First-principles data

| Crystal | Symmetry | Method | Result |
|---|---|---|---|
| Ag2CdSiTe3S | No. 8 | r2SCAN with spin–orbit coupling | valence-band spin splitting 68 meV; k-linear spin-splitting coefficient of the valence band 0.57 eV Å; spin splitting of the conduction band 10 meV; SOC-induced spin-splitting parameter α (conduction band) 0.55 eV Å |
| Hf4GaC2S | No. 187 | r2SCAN meta-GGA | Vzz(S) 3.65 ×10²¹ V/m²; sulfur electric field gradient (EFG) asymmetry parameter 0.00; magnitude of the S quadrupole coupling constant 6.12 MHz; S NQR frequency ν_NQR (highest line) 3.06 MHz |
| CaZrO3 | No. 127 | r2SCAN with spin–orbit coupling | valence-band spin splitting 0.00 meV; k-linear spin-splitting coefficient of the valence band 0.00 eV Å; spin splitting of the conduction band 0.00 meV; SOC-induced spin-splitting parameter α (conduction band) 0.00 eV Å |
| IrPtGa2 | No. 123 | r2SCAN meta-GGA | N(EF) with SOC 0.25 per eV per atom |
| Ca2Ag3Au2 | C2/m | r2SCAN meta-GGA | bulk elastic modulus 67 GPa |
| BaPdGa2Ge | No. 107 | r2SCAN meta-GGA | E_f -0.6 eV/atom |
| MnIn2F5 | Pbcn | r2SCAN+U | mean atomic volume 17 Å³ per atom |
| AgCuF3 | No. 14 | r2SCAN meta-GGA | conduction-band effective mass 11.00 mₑ |